First-principles data

Crystal	Space group	System	experimental value	Theory	Result
scheelite-type CaZnF$_{4}$	-	neutral F vacancy defect, supercell of 24 atoms	-	PBE	computed largest energy gap near the Fermi level 3.561 eV; computed E$_{LUMO}$ − E$_{HOMO}$ 0.296 eV
ordered Na$_{0.5}$Li$_{1.5}$S	No. 227	-	-	r2SCAN	computed largest energy gap near the Fermi level 3.919 eV; computed E$_{LUMO}$ − E$_{HOMO}$ 3.919 eV
ordered Cd$_{0.5}$Hg$_{0.5}$I$_{2}$	No. 115	neutral Cd vacancy defect, supercell of 24 atoms	-	r²SCAN+rVV10	computed largest energy gap near the Fermi level 0.995 eV; computed E$_{LUMO}$ − E$_{HOMO}$ 0.708 eV
low cristobalite (silicon dioxide)	-	neutral Si vacancy defect, supercell of 24 atoms	undoped SiO2 (quartz, P3121): band gap = 9.0 eV (approximate)	HSE06@PBE	computed largest energy gap near the Fermi level 3.748 eV; computed E$_{LUMO}$ − E$_{HOMO}$ 2.123 eV; total spin magnetic moment of the cell 4 μB; maximum atom-resolved spin moment 0.566 μB
MgSnO$_{2}$	No. 6	In on the Sn site (site 2 of 3), 1/6 substitution	-	vdW-DF2	computed largest energy gap near the Fermi level 1.186 eV; computed E$_{LUMO}$ − E$_{HOMO}$ 0.000 eV
MgCdSe2	P3m1	-	-	PBEsol	computed largest energy gap near the Fermi level 1.310 eV; computed E$_{LUMO}$ − E$_{HOMO}$ 1.310 eV
Ge2SiN4	Pm	neutral Si-on-Ge antisite (site 2 of 4), 28-atom cell	-	PBEsol	computed largest energy gap near the Fermi level 2.929 eV; computed E$_{LUMO}$ − E$_{HOMO}$ 2.929 eV
K2PtCl4	P4/mmm	neutral Pt vacancy, 28-atom cell	-	r2SCAN	computed largest energy gap near the Fermi level 2.158 eV; computed E$_{LUMO}$ − E$_{HOMO}$ 0.000 eV